Simulation summary

## HfMgN₂ [R3̄m]
r2SCAN results
net magnetic moment μ: 0.00 Bohr magnetons per atom

## BiSbTe [P3m1]
r2SCAN+rVV10 results
net magnetic moment μ: 0.00 Bohr magnetons per atom

## TlCs₂I₃ [P3̄m1]
r2SCAN results
net magnetic moment μ: 0.00 Bohr magnetons per atom

## NbThN₃ [R3c]
r2SCAN results
net magnetic moment μ: 0.00 Bohr magnetons per atom

## Li8GeO6 [Cm]
r2SCAN results
net magnetic moment μ: 0.00 Bohr magnetons per atom

## Lu2IrPt [P4/mmm]
r2SCAN results
net magnetic moment μ: 0.00 Bohr magnetons per atom

## PdTi₃N [I4/mcm]
r2SCAN+rVV10 results
net magnetic moment μ: 0.00 Bohr magnetons per atom

## B2 VRu [Pm-3m]
r2SCAN+rVV10 results
net magnetic moment μ: 0.40 Bohr magnetons per atom